| Compound | Case | Method | Remark | Change in Griffith work of interfacial separation per solute atom (Rice-Wang, negative if embrittling), solute at the energetically preferred site on either fracture surface [eV] |
|---|---|---|---|---|
| Pb segregated at the Σ3 (111)[1-10] symmetric tilt grain boundary in fcc Cu | area per solute atom of 0.66 nm² | RPBE | only its sign in r2SCAN was checked against measurements | -2.05 |